We ran r2SCAN+rVV10 on tetragonal Sc₅Co₄Pt intermetallic [P4/mmm] and found that its density of states N(E) averaged over approximately EF ± 0.2 eV is 0.375 states/eV per atom, its spin polarisation near the Fermi level is 32.89 % and its maximum site-projected spin moment is 1.183 μ_B.